Computed values

compound; system; theory; remark; result
perovskite SrTiO3 with 2 Y for Sr and 2 Al for Ti in 8 formula units; one quasi-random cell, stress-free, space group P1; r²SCAN+rVV10; not checked against measurements; "average Y–ligand bond length 2.476 angstrom; shortest Y bond length 2.377 angstrom; ECN of Y 8.6; maximum displacement d_max of Y from its ideal site 0.31 angstrom; average Sr–ligand bond length 2.666 angstrom; shortest Sr bond length 2.470 angstrom"
Y/Ta-substituted CaTiO3 in the perovskite structure (1 Ti-site Y and 1 Ti-site Ta per 8 f.u.); lowest arrangement found, stress-free, space group P1; r²SCAN+rVV10; not checked against measurements; "average Y–ligand bond length 2.181 angstrom; shortest Y bond length 2.167 angstrom; ECN of Y 6; maximum displacement d_max of Y from its ideal site 0.04 angstrom; maximum displacement d_max of O from its ideal site 0.72 angstrom"